r²SCAN+rVV10//rev-vdW-DF2 predicts that dissociation of adsorbed MoO₂I₂ into MoOI₂* and O* on Si-terminated Mo₃Si(110) (remark: the same calculation in rev-vdW-DF2 missed its lab check; it probably has a faster way to split) has an activation barrier from the adsorbed reactant of 0.79 eV and an energy of the transition state relative to the gas-phase reactant of -3.41 eV. optB88-vdW//rev-vdW-DF2 predicts that the reaction SiH* → H* + Si* on Ru/Si-terminated CsCl-type RuSi(110) (remark: the same calculation in rev-vdW-DF2 missed its lab check) has an activation barrier from the adsorbed reactant of 0.46 eV. rev-vdW-DF2 gives cleavage of iodine from surface-bound SiFI₂, with SiFI and I both staying adsorbed, on tetragonal MoSi₂(112) terminated by silicon (remark: this method missed its lab check) an activation barrier from the adsorbed reactant of 0.04 eV. r²SCAN+rVV10//rev-vdW-DF2 gives the surface reaction SiHCl₃(ads) → SiHCl₂(ads) + Cl(ads) on C49-TiSi₂(021) with Si termination (lattice parameters a < c < b) (remark: the same calculation in rev-vdW-DF2 missed its lab check; a lower path, on which other bonds change too, may exist; the saddle is mainly another motion than the bond's breaking; further bonds break past the saddle) an activation barrier from the adsorbed reactant of 0.49 eV and an energy of the transition state relative to the gas-phase reactant of 0.15 eV.